Simulation summary

When an O atom (neighbours Zn at 1.95 Å (which has 4 O), Zn at 1.95 Å (5 O), In at 2.04 Å (5 O); 2.46 Å from the defect) at interstitial H (charge -1; as H on metal; nearest metals In at 1.7 Å, Zn at 2.7 Å, In at 2.7 Å, Zn at 3.9 Å and Ga at 3.9 Å) in low-density a-InGaZnO4 (ρ = 5.53 g/cm³) is calculated with r2SCAN (remark: such values missed their lab check; a learned potential made the glass; usually not the lowest form at this charge; includes a lasting rearrangement of the glass), the ¹⁷O quadrupole coupling constant (C_Q) is 4.68 MHz and the EFG tensor asymmetry is 0.67. When Al(EtCp)I2 adsorbed on Al/Co-terminated CoAl(110) is calculated with detailed balance with unit sticking on rev-vdW-DF2 (remark: this method missed its lab check on binding energies; a bond is so stretched that an adsorbate may be little more than its pieces; some starts fell apart, so it may be short-lived), the base-10 logarithm of the desorption rate constant in s⁻¹ at 200 °C is -24.2, the base-10 logarithm of the desorption rate constant in s⁻¹ at 300 °C is -16.5 and the base-10 logarithm of the desorption rate constant in s⁻¹ at 400 °C is -11.2. When a Si interstitial (Si_{i}) in β-Si3N4 (charge +3, spin 1/2, about Cs symmetry, nucleus: N with 3 Si at 1.76 to 1.80 Å, 2.29 Å from the atom with the most spin) is calculated with HSE06, the smallest-magnitude principal value of the ¹⁴N hyperfine tensor is 13.2 MHz, the ¹⁴N A-tensor eigenvalue of intermediate magnitude is 13.3 MHz, the largest-magnitude principal component of the nitrogen-14 hyperfine interaction is 33.4 MHz and the core-polarization contribution to the ¹⁴N isotropic hyperfine coupling constant is -6.42 MHz. We ran scalar-relativistic r2SCAN on an isolated pair of neutral Ne and Cs atoms (lowest electronic state found, positive if the Cs end is positive) and found that its dipole moment with the atoms 3.25 Å apart is -0.98 D. When an Al interstitial (Al_{i}) in Al2Sc [#227] (Al-Sc dumbbell on Sc's site, oriented about ⟨1-11⟩) is calculated with PBEsol + dilute-defect thermodynamics with r2SCAN vibrations (remark: not checked against measurements), the lg c_d at thermal equilibrium, 400 °C, stoichiometric material, c_d per lattice site is -24.4, the log10 of the equilibrium defect concentration per lattice site at 400 °C with 0.2 at.% excess Al is -22.1 and the log10 of the equilibrium defect concentration per lattice site at 400 °C with 0.2 at.% excess Sc is -26.7. When H at an interstitial site (H_{i}) in cubic BAs (in the lowest form on its migration path) is calculated with HSE06 (remark: not checked against measurements), the lowest eigenvalue of the elastic dipole tensor in charge state +1, with the Fermi level at the VBM (positive for lattice expansion) is 4.3 eV, the intermediate principal value of the force dipole tensor (elastic dipole, positive for dilation of the crystal) in the +1 charge state, E_F at the valence band top is 4.3 eV and the largest principal value of the elastic dipole tensor in charge state +1 with the Fermi level at the VBM (positive for lattice expansion) is 12.2 eV. When a Ga atom (bonded to 4 O; 3.60 Å from the defect) at an O vacancy holding one H (charge +1; as H on metal; the missing O was bonded to 1 In, 1 Ga and 2 Zn; nearest metals Zn at 1.9 Å, Zn at 1.9 Å, In at 2.3 Å, Ga at 2.9 Å and Ga at 3.6 Å) in amorphous oxide with a metal composition of In:Ga:Zn = 1:1:2 is calculated with LAK on r2SCAN geometries (remark: such values missed their lab check; a learned potential made the glass), the C_Q(⁷¹Ga) is -18.0 MHz. When a Zn atom (bonded to 4 O at 1.92 to 2.15 Å) in amorphous oxide with a metal composition of In:Ga:Zn = 1:3:6 (defect-free, quenched sample 4) is calculated with r2SCAN with semicore states (remark: such values missed their lab check; a learned potential made the glass), the ⁶⁷Zn C_Q is 26.1 MHz.